| Crystal | Symmetry | System | Functional | Remark | Result |
|---|---|---|---|---|---|
| Pt3Si | C2/m | -3% biaxial strain in the (100) plane | HSE06 | - | calculated bandgap energy 0.00 eV |
| Au2InGaS4 | I-42m | - | PET-MAD-S 1.6+D3(BJ) (machine-learned potential) | - | lowest ω_opt(Γ) (< 0 if imaginary) -55.27 cm⁻¹ |
| monoclinic Ba2Mg4CoPt | Pm | - | r2SCAN | - | magnetic moment 0.18 μB/atom |
| orthorhombic Zr4NiPd3Sn4 | Fmm2 | - | SOGGA11 | doubtful: it includes the strain energy of another functional's geometry | E_f -0.49 eV per atom |